Calculated properties

Calculations on LiBF4 (lithium tetrafluoroborate) (P21/m, No. 11) with DFT (r2SCAN) yield a formation energy of -3.12 eV/atom. As measured, LiBF4 (P3121) has a formation enthalpy of -1838.4 kJ/mol, or -3.1756 eV/atom (298 K).
Calculations on HfSb2 (I4/mcm) with DFT (r2SCAN) yield a formation energy of -0.46 eV/atom.
With r2SCAN+rVV10, we obtain for C14 Laves phase ScRe2 a formation energy of -0.36 eV/atom.
Calculations on Sr7NiGe (P-6m2, No. 187) with DFT-PBEsol yield a formation energy of -0.17 eV/atom.
Calculations on VMo11 (Immm, No. 71) with DFT (r2SCAN) yield a formation energy of -0.04 eV/atom.
Calculations on As2S3 (C2) with r2SCAN+D4 yield a formation energy of -0.16 eV/atom. Experiment gives As2S3 (orpiment, P21/c) a formation enthalpy of -91.6 kJ/mol (298.15 K).
With DFT (r2SCAN), we obtain for Na5(CN2)2(N3) (I4/mmm) a formation energy of -0.45 eV/atom.
Calculations on La2CuGe6 (Amm2, No. 38) with DFT (r2SCAN) yield a formation energy of -0.49 eV/atom.
With r2SCAN+rVV10, we obtain for CoTaTe2 (P3m1, No. 156) a formation energy of -0.39 eV/atom.
With DFT (r2SCAN), we obtain for BaW2TeO9 (P21) a formation energy of -2.28 eV/atom.
With DFT-PBEsol, we obtain for PaO(IO4) (Pna21) a formation energy of -1.97 eV/atom.
With r2SCAN+rVV10, we obtain for KCrH3 (Pm-3m, No. 221) a formation energy of -0.17 eV/atom.